First-principles data

crystal & space group & case & theory & result \\
\hline
Cs₅F₄Br & C2/m & - & HSE06 & volumetric mass density 4.104 g/cm^3; average nearest-neighbour interatomic distance 3.025 Å; lattice constant a 14.42 Å; cell parameter along the b axis 4.382 Å; c 11.72 Å; angle β between the conventional lattice vectors a and c 116.3 degrees \\
Sc₃Ru₂Al & P4/mmm & - & r2SCAN & volumetric mass density 5.787 g/cm^3; average nearest-neighbour interatomic distance 2.773 Å; lattice constant a 3.264 Å; c 9.805 Å; average distance from the Al site to its 14 nearest neighbors 3.088 Å \\
BeZn3Te4 & P-43m & +1.5% biaxial strain in the (001) plane & r2SCAN & volumetric mass density 5.421 g/cm^3; average nearest-neighbour interatomic distance 2.556 Å; minimum distance from Be to its nearest neighbors 2.500 Å; longest Be bond length in the first coordination shell 2.500 Å; out-of-plane strain normal to (001) -1.541 % \\
Li₃Mg₂BiO₆ & C2/m & - & r2SCAN & volumetric mass density 5.214 g/cm^3; average nearest-neighbour interatomic distance 2.116 Å; lattice constant a 5.286 Å; cell parameter along the b axis 9.170 Å; c 5.219 Å; angle β between the conventional lattice vectors a and c 109.5 degrees \\
Zr₃SnH & Pm3̄m & - & r2SCAN & volumetric mass density 7.260 g/cm^3; average nearest-neighbour interatomic distance 2.426 Å; lattice constant a 4.481 Å; average distance from the Zr site to its 2 nearest neighbors 2.241 Å \\
BAlNP & Pmc2₁ & - & r2SCAN & volumetric mass density 3.205 g/cm^3; average nearest-neighbour interatomic distance 1.764 Å; lattice constant a 2.674 Å; cell parameter along the b axis 5.598 Å; c 5.730 Å; average distance from the B site to its 2 nearest neighbors 1.555 Å \\
ordered In₀.₇₅Ga₀.₂₅N & R3m & - & r2SCAN & volumetric mass density 6.711 g/cm^3; average nearest-neighbour interatomic distance 2.076 Å; lattice constant a 3.446 Å; c 33.94 Å; average distance from the N site to its 4 nearest neighbors 2.115 Å \\
ordered Mg₀.₅Cd₀.₅GeBiAs & C2 & - & PBEsol & volumetric mass density 6.131 g/cm^3; average nearest-neighbour interatomic distance 2.579 Å; lattice constant a 8.670 Å; cell parameter along the b axis 11.98 Å; c 5.997 Å; angle β between the conventional lattice vectors a and c 132.4 degrees \\
TiTaMnPt & F4̄3m & - & r2SCAN & volumetric mass density 13.22 g/cm^3; average nearest-neighbour interatomic distance 2.693 Å; lattice constant a 6.220 Å; average distance from the Pt site to its 8 nearest neighbors 2.693 Å \\
Ge₃S₂Se & C2/c & - & r2SCAN & volumetric mass density 4.818 g/cm^3; average nearest-neighbour interatomic distance 2.620 Å; lattice constant a 6.674 Å; cell parameter along the b axis 11.76 Å; c 6.732 Å; angle β between the conventional lattice vectors a and c 109.6 degrees \\
TiNbAl₄ & Amm2 & - & r2SCAN & volumetric mass density 4.339 g/cm^3; average nearest-neighbour interatomic distance 2.713 Å; lattice constant a 3.968 Å; cell parameter along the b axis 3.920 Å; c 12.24 Å; average distance from the Nb site to its 12 nearest neighbors 2.845 Å \\
ordered Cs₀.₅Rb₀.₅VN₂ & F4̄3m & under uniaxial strain of -1% in the [110] direction & HSE06 & volumetric mass density 4.490 g/cm^3; average nearest-neighbour interatomic distance 2.182 Å; minimum distance from Cs to its nearest neighbors 3.394 Å; longest Cs bond length in the first coordination shell 3.576 Å; average strain perpendicular to the loading direction 0.318 % \\
Ti3AlN2 & P63/mmc & - & r2SCAN & volumetric mass density 4.638 g/cm^3; average nearest-neighbour interatomic distance 2.203 Å; lattice constant a 2.980 Å; c 18.50 Å; average distance from the Al site to its 12 nearest neighbors 2.898 Å \\
Mg3TiIr4 & P4/mmm & - & r2SCAN & volumetric mass density 12.61 g/cm^3; average nearest-neighbour interatomic distance 2.660 Å; lattice constant a 4.353 Å; c 6.181 Å; average distance from the Ti site to its 8 nearest neighbors 2.650 Å \\
SrCaSF₂ & P4/mmm & (2,2) superlattice & r2SCAN & volumetric mass density 3.661 g/cm^3; average nearest-neighbour interatomic distance 2.510 Å; lattice constant a 3.795 Å; c 12.45 Å; avg. distance from Ca to its 4 NNs 2.316 Å; avg. distance from Sr to its 4 NNs 2.424 Å \\
GeSnSTe & C2/m & - & r2SCAN & volumetric mass density 5.601 g/cm^3; average nearest-neighbour interatomic distance 2.732 Å; lattice constant a 13.48 Å; cell parameter along the b axis 4.169 Å; c 7.525 Å; angle β between the conventional lattice vectors a and c 100.3 degrees \\